According to optB88-vdW//rev-vdW-DF2, SiH3CH3(ads) on HfSi(210) (Si-term., b < c < a) (remark: the same calculation in rev-vdW-DF2 missed its lab check on binding energies) has a ΔG_ads (harmonic approximation, 200 °C, 10 Pa) of 0.02 eV, a ΔG_ads (harmonic approximation, 300 °C, 10 Pa) of 0.27 eV and a ΔG_ads (harmonic approximation, 400 °C, 10 Pa) of 0.52 eV.

At the GGA-PBEsol level, the loosely packed step along the [11-2] direction on the (111) facet of cubic Cu (space group No. 225) (vicinal (465), 12.6 Å terraces, step height 1 ML, no reconstruction, Cu site with CN = 10 for r_cut = 3.03 Å) shows an outward displacement from the bulk position normal to the vicinal surface of 0.05 Å, a mean signed deviation of bond lengths from their bulk values of 0.0 % and an occupied d-band center relative to the Fermi level of -2.67 eV.

According to RPBE on rescaled rev-vdW-DF2 geometries, a substitutional Zn impurity at a lattice site 1.2 Å beneath the (110) surface of Rh (remark: the same calculation in rev-vdW-DF2 missed its lab check on pure metals) has a Zn-for-Rh substitution energy vs. solid zinc and rhodium of -0.69 eV and a ΔE_seg (this site minus the equivalent site at 5.2 Å depth) of -0.17 eV.

According to PBEsol on rescaled r2SCAN geometries, a freestanding (111) thin film (t = 3.07 nm) of cubic CoSi2 (space group No. 225) (30 atomic layers, Si termination top and bottom, bulk-truncated d12(Si–Co) = 0.77 Å, ordered H adatoms (8.2 nm⁻²) on the top face only) (remark: not checked against measurements) has a hydrogen adsorption energy ΔE_ads per adatom (referenced to ½ H2, negative if favorable, without zero-point correction) of -0.45 eV.

According to GGA-PBEsol, Pca2₁ ZrO2 with 3.12% Ca on cation sites, compensated by vacancies on 1.56% of O sites (zero pressure, single Zr31CaO63 SQS realization, lowest switching path found with all atoms free to move independently, 32 f.u.) (remark: not checked against measurements) has a ferroelectric switching barrier of 25.6 meV per formula unit.

According to r²SCAN, an O atom (bonded to 2 In, 1 Ga and 1 Zn; 2.93 Å from the defect) at an O vacancy (charge 0; the missing O was bonded to 3 In and 1 Ga; nearest metals In at 1.5 Å, In at 2.1 Å, Ga at 2.5 Å, In at 2.8 Å and Ga at 3.5 Å) in amorphous InGaZnO4 (remark: not checked against measurements; a learned potential made the glass; with the core hole its sign may differ) has an O 1s binding energy shift in the initial-state approximation, relative to the O mean in the pristine film of 0.20 eV and an initial-state oxygen 1s core-electron binding energy minus that of the same atom without the defect of -0.10 eV.

At the RPBE level, an O vacancy near the interface of HfO2/SiO2 on Si0.5Ge0.5(001) strained to Si (0.3 Å into the Si0.5Ge0.5 from interface 1, the upper (001) face of Si0.5Ge0.5 against SiO2, total charge 0, reaction: Si-Si + H2 → Si-H + H-Si) (remark: one path at one site in one model; not checked against measurements) shows an EIS relative to neutral site + H2(g) of 0.01 eV, a ΔETS vs. neutral site + H2(g) of 2.44 eV and a final-state energy, EFS, with the bare neutral site and H2 in the gas phase as the energy zero of 1.05 eV.

At the rev-vdW-DF2//r2SCAN+rVV10 level, the reaction Li(HCOO)* → Li vacancy + Li(HCOO)(g) at a top Li atom (originally bonded to 5 F) on LiF (100) (surface unit cell of 1.18 nm²) (remark: not checked against measurements) shows an energy change on desorption of the etch product of 2.80 eV.

According to r2SCAN + Boltzmann transport with a constant mean free path, tetragonal LuNi4As2 (space group No. 136) (at the r2SCAN equilibrium geometry) (remark: not checked against measurements) has a three-axis average of the transverse orbital MR at a field-mean free path product of 100 T nm of 3.1 %, a three-axis average of the transverse orbital MR at a field-mean free path product of 1000 T nm of 56 %, an orbital Δρ∥/ρ0 averaged over three axes at Bℓ = 100 T·nm of 1.5 % and an orbital Δρ∥/ρ0 averaged over three axes at Bℓ = 1000 T·nm of 20 %.

According to DFT-LDA, B-doped wurtzite AlN with B on 16.7% of cation sites ((0001)-oriented film at +2% biaxial strain, single Al40B8N48 special quasirandom structure, lowest unconstrained polarization-switching path found for 48 formula units) (remark: not checked against measurements) has a ferroelectric switching barrier of 76.1 meV per formula unit.

At the r2SCAN+rVV10 level, (Mg, Ti)-codoped w-Al0.75Sc0.25N with Mg on 8.33% and Ti on 8.33% of cation sites (stress-free, Al28Sc12Ti4Mg4N48 SQS supercell, one configuration) (remark: not checked against measurements) shows a lattice constant a of 3.270 Å and a c-axis lattice parameter of 4.978 Å.

According to ωB97M-V/SMD//B3LYP-D4 with no outer waters, the aqueous conversion of [Ru(C2H7O7P2)(H2O)5]²⁺ (octahedral, doublet, ligand bound by 1 phosphoryl O, protonated at alcohol O and phosphoryl O ×3) to [Ru(C2H7O7P2)(H2O)4]²⁺ (octahedral, doublet, ligand bound by 1 alcohol OH and 1 phosphoryl O, protonated at coordinated alcohol O and phosphoryl O ×3) (balanced by liquid water; ligand, in any protonation state: 1-hydroxyethane-1,1-diphosphonate) (remark: not checked against measurements) has a standard free energy change ΔG° at 25 °C of 9.8 kJ/mol.